r2SCAN+rVV10 gives polar orthorhombic (Pca21) HfO2 with Y on 6.25% of the cation sites and compensating vacancies on 1.56% of the O sites, with the dopants filling adjacent cation planes in turn, normal to the polar phase's c axis (stress-free, Hf30Y2O63 cell) an effective coordination of Y atoms of 5.9, an average bond length of Y of 2.225 Å, an effective coordination of Hf atoms of 6.7, an average bond length of Hf of 2.132 Å, an effective coordination of O atoms of 3.4 and an average bond length of O of 2.135 Å. r2SCAN+rVV10 predicts that tetragonal (P42/nmc) Hf0.5Zr0.5O2 with Y on 12.5% of the cation sites, Ce on 6.25% of the cation sites and compensating vacancies on 3.12% of the O sites (stress-free, one quasi-random Hf13Zr13Y4Ce2O62 cell) (remark: the tetragonal cell is distorted, and is tetragonal only on average; nearer to cubic than to tetragonal) has an effective coordination of Y atoms of 7.7, an average bond length of Y of 2.320 Å, an effective coordination of Hf atoms of 6.7, an average bond length of Hf of 2.133 Å, an effective coordination of Zr atoms of 7.0 and an average bond length of Zr of 2.168 Å. r2SCAN+rVV10 gives the antipolar Pbca polymorph of Hf0.5Zr0.5O2 co-substituted with aluminum (6.25% of metal sites) and yttrium (6.25% of metal sites) and compensated by oxygen vacancies (3.12% of oxygen sites) (stress-free, one quasi-random Hf14Zr14Al2Y2O62 cell) an effective coordination of Y atoms of 6.3, an average bond length of Y of 2.266 Å, an effective coordination of O atoms of 3.3 and an average bond length of O of 2.118 Å. r2SCAN+rVV10 gives P21/c ZrO2 co-doped with 12.5% Y and 6.25% Ce on the cation sublattice, charge-compensated by vacancies on 3.12% of O sites (stress-free, one quasi-random Zr26Y4Ce2O62 cell) an effective coordination of Y atoms of 6.6, an average bond length of Y of 2.279 Å, an effective coordination of Zr atoms of 6.5, an average bond length of Zr of 2.136 Å, an effective coordination of Ce atoms of 6.7 and an average bond length of Ce of 2.272 Å.